Simulation summary

[r²SCAN-D4/SMD//B3LYP-D4] the aqueous cleavage of the Si-Si bond of Si(SiH3)3-SiH3 (a cluster model of silicon) by water, 3 further explicit waters, in pure water, direct path with no adduct (remark: this method missed its lab check; in ωB97M-V/SMD it lies below a neighboring minimum, so is no barrier from that side): relative Gibbs energy of TS2 (2 H transfers, 25 °C, separated reactants = 0) = 124.6 kJ mol⁻¹
[r²SCAN on HSE06 geometries] diamond cubic Si (Fd-3m), As on Si's site next to a vacancy of Si, charge 0, spin 1/2, about Cs symmetry, nucleus: Si with 3 Si at 2.34 Å, with the most spin (remark: the isotropic part lacks core polarization): isotropic hyperfine constant a(²⁹Si) = -341 MHz, anisotropic ²⁹Si hyperfine constant b (A∥ = a + 2b) = -56.1 MHz
[RPBE//rev-vdW-DF2] reaction TiCl4(g) + 7/2 [AlI3]2(g) + 13/2 H2(g) → Al3Ti(s) + 4 AlClI2(g) + 13 HI(g) (remark: this method missed its lab check, putting depositions too far uphill): reaction energy from total electronic energies = 13.11 eV, Gibbs reaction energy at 200 °C, all gases at 1 bar each = 8.01 eV, Gibbs reaction energy at 300 °C, all gases at 1 bar each = 7.07 eV, Gibbs reaction energy at 400 °C, all gases at 1 bar each = 6.15 eV
[RPBE on rescaled rev-vdW-DF2 geometries] Sb in place of one Si atom in the top plane of the Ru/Si-terminated CsCl-type RuSi(110) surface, Sb relaxes off the site (remark: the same calculation in rev-vdW-DF2 missed its lab check on pure metals): substitution energy E_sub with SbH₃ gas minus 3/2 H₂ as the Sb reservoir and solid Si as the Si reservoir = -1.28 eV, seg. energy (ref. like site at depth 4.2 Å, negative favors this site) = -2.81 eV
[r²SCAN+rVV10] Si(110) with H termination away from the reaction site, reaction SiH4(g) → SiH3* + H* (dissociative adsorption; SiH3 goes to the Ge atom and H to the Si atom) at two bonded surface atoms (bare Si and bare Ge), 1.25 nm² supercell (remark: not checked against measurements): E_ads before reaction (negative = bound) = -0.37 eV, energy of reaction, from isolated reactants to product = -2.06 eV
[hybrid DFT (HSE06)] oxygen interstitial near the heterointerface of an amorphous SiO₂ film on amorphous InGaZnO₄, 2.9 Å into the amorphous InGaZnO4 from interface 2, bonded to 2 O + 1 Zn at charge +2, bonded to 1 In + 1 Si + 2 Zn at charge -2 (remark: one site in one model; a metastable level; the glass itself may hold the carrier; its depth differs with its charge; this method missed its lab check; includes rebonding): offset ΔQ of the potential energy minima in the configuration coordinate diagram, 0/-1 = 16.0 amu^½ Å
[r²SCAN+rVV10] Zn-Si co-doped wurtzite AlN with 4.17% Zn and 4.17% Si on the cation sites, unstressed, one Al₄₄Zn₂Si₂N₄₈ SQS, +P to −P along the lowest unconstrained path located, 48 f.u. switched (remark: not checked against measurements): energy barrier to polarisation reversal, ΔE_b = 92.3 meV per formula unit
[DFT (r2SCAN)] non-crystalline In–Ga–Zn oxide with [In]:[Ga]:[Zn] = 4:1:1, O atom (bonded to 3 In at 2.05 to 2.22 Å), quenched sample no. 2, free of defects (remark: such values missed their lab check; a learned potential made the glass): ¹⁷O quadrupole coupling C_Q (eQV_zz/h) = 5.63 MHz, quadrupolar asymmetry parameter η_Q = 0.47
[LAK on r²SCAN geometries] amorphous In-Ga-Zn oxide (In:Ga:Zn = 2:1:2), O atom (bonded to 1 In, 1 Ga and 1 Zn; 1.65 Å from the defect) at interstitial H (charge -1; as a hydroxyl; nearest metals Ga at 2.4 Å, Zn at 2.4 Å, Zn at 2.6 Å, Zn at 2.7 Å and Zn at 2.9 Å) (remark: such values missed their lab check; a learned potential made the glass; metals trap two of the electrons, and in HSE06 such forms are almost never as stable as charge +1; includes a lasting rearrangement of the glass): ¹⁷O quadrupole coupling C_Q (eQV_zz/h) = 4.20 MHz
[PBEsol ΔSCF on r²SCAN+rVV10 geometries] bare cubic TaN(100), distorted, surface Ta atom (bonded to 5 N, and to Cl of the adsorbate; 0.6 Å below the adsorbate-free surface's top heavy atom; one of 4 alike) beside intact adsorbed HfCl4, coverage 0.65 per nm² (remark: its lab check passed, but had no case like this; the thin slab distorts; the surface is metastable, as it has a lower form; the slab is probably too thin, so it may be 0.4 eV off): ΔBE(Ta 4f7/2) vs. the substrate peak = -0.21 eV
[rev-vdW-DF2] BOC(CH₃)(CHC(CH₃)(O))/Ir(111) (remark: some starts fell apart, so it may be short-lived): shortest B-Ir distance (adsorbate B, surface Ir) = 2.08 Å, shortest C-Ir distance (adsorbate C, surface Ir) = 2.12 Å, shortest O-Ir distance (adsorbate O, surface Ir) = 2.11 Å, d(B–O) in the adsorbate = 1.38 Å, longest O–C bond in the adsorbed species = 1.48 Å, r_max(C–C), adsorbate-internal bonds = 1.55 Å
[hybrid DFT (HSE06)] alpha-Al2O3 (R-3c), N on O's site, charge 0, spin 1/2, about C2 symmetry, nucleus: O with 4 Al at 1.86 to 1.97 Å, 2.87 Å from the atom with the most spin, mean of 2 alike: a_iso(¹⁷O) = -3.40 MHz, anisotropic ¹⁷O hyperfine coupling constant b (A∥ = a + 2b) = -2.40 MHz, quadrupolar coupling constant χ of oxygen-17 = 2.38 MHz, electric field gradient asymmetry parameter = 0.50, atomic spin population (Voronoi partitioning) = 0.012 electrons, l = 0 projected spin population in the atom's PAW sphere = 0.001 electrons
[DFT (r2SCAN)] H interstitial near the nitrided SiO₂/4H-SiC interface on the polar (0001) and (000-1) faces, 1.0 Å into the 4H-SiC from interface 1, the Si face, (0001), of 4H-SiC against nitrided SiO2, bonded to 1 C + 1 Si at charge +1, bonded to 2 Si at charge -1 (remark: one site in one model; its depth differs with its charge; the same calculation in HSE06 missed its lab check): effective correlation energy U_eff at charge state 0 = -0.39 eV
[PBEsol on rescaled r²SCAN geometries (VASP)] GaP (F-43m), selenium on a phosphorus site at an antiphase domain boundary lying on (110), translated along the interface relative to the ideal geometry, total charge +1 (remark: not checked against measurements): E_seg at the site nearest the fault plane, negative for binding = 0.484 eV, E_seg at the most stable site near the fault, negative for binding = -0.013 eV
[DFT (r2SCAN)] F at the Σ13 (510)[001] symmetric tilt grain boundary in bcc Mo, most stable site, one solute atom per 0.76 nm²: nearest Mo neighbor distance of the F solute = 2.11 Å, Bader charge of the fluorine solute = -0.82 e, Voronoi atomic volume of segregated F = 14.6 Å3
[DD-PBE0 on HSE06 geometries] β-Si₃N₄, magnesium-vacancy pair (Mg_Si–V_N), charge -2, spin 1/2, on the N site with 3 Si at a mean 1.73 Å, about Cs symmetry, nucleus: Si with 3 N at 1.78 Å, with the most spin: atomic spin population (Voronoi partitioning) = 0.297 electrons
[PBE0-D3(BJ)] gas-phase reaction CrO2(NEtMe)2 → CrO2(NEtMe) + NEtMe (remark: not checked against measurements): bond dissociation enthalpy at 298 K = 215.7 kJ mol⁻¹, ΔS of reaction at T = 298 K and p = 1 bar = 202 J/(mol K)
[HISS] near-interface N dangling bond back-bonded to three Ga atoms in HfO₂/GaN(0001), within the GaN layer, 1.3 Å from interface 2, where its N-polar (000-1) surface meets HfO₂, E_F at the GaN VB edge, molecular H₂ reference state (remark: one site in one model; not checked against measurements): formation energy of the defect in charge state 0 relative to the same site passivated by hydrogen = 2.46 eV, formation energy of the defect in charge state -1 relative to the same site passivated by hydrogen = 4.38 eV
[r²SCAN + T-matrix and Boltzmann transport] wurtzite AlN (P6₃mc), zinc-on-aluminum substitution (Zn_Al), defect charge -1, conc. 1E20 cm-3, w/o free-carrier scattering, directional avg. (remark: this method missed its lab check on dopants that give free carriers; the defect's scattering is probably a little low): LTC at 300 K with the defect modelled solely by changes in interatomic force constants = 249 W/(m K)
[RPBE on rescaled r²SCAN geometries] NiAl (Pm-3m), freestanding (100) thin film (t = 3 nm), 21 atomic planes, both outermost planes Al, [010] transport at 300 K (remark: not checked against measurements): width-normalized ballistic conductance = 38.2 G₀/nm, ballistic conductance normalised to cross-sectional area = 0.968 ×10¹⁵ S/m², specific ballistic conductance (G/A) divided by its bulk value = 1.00, relative conductivity σ/σ_bulk (constant-τ approximation, same τ for both) = 0.968
[transition-state theory on r²SCAN+rVV10] pristine TiN(100), reaction [C4H4N]* + MoO2Cl2 → Cl* + [C4H4N]MoO2Cl* at a full inhibitor layer of pyrrole (bound by pyrrole → C4H4N* + ½ H2; 3.9 per nm²), A = 1.78 nm², P = 10 Pa (remark: not checked against measurements; its electronic state is in doubt; other bonds change too; with estimated vibrations): Arrhenius activation energy E_a with the adsorbed state as initial state, T = 400 °C = 1.00 eV, log10 A (s⁻¹), reaction from the adsorbed state, 400 °C = 13.2, log10(k/s⁻¹) from the adsorbed state at 400 °C = 5.7, log10 of the backward rate constant (s⁻¹) at 400 °C = 9.3, log₁₀ of the forward reaction rate per surface site (s⁻¹) at 400 °C, back reaction ignored = 4.1
[rev-vdW-DF2] adsorbed SiF₄ on Ru(0001): longest F–Si bond in the adsorbed species = 1.58 Å
[ωB97X-D3(BJ)] gaseous Al(hfac)(CH3)2, hfac: hexafluoroacetylacetonate: permanent electric dipole moment (μ) = 1.15 D
[ωB97X-D3(BJ)] gaseous SiMe3(O2CH), name: (formato)trimethylsilane: Hirshfeld partial charge on silicon = 0.45 e, Hirshfeld fragment charge per coordinated methyl group = -0.07 e, Hirshfeld charge on the formato ligand = -0.23 e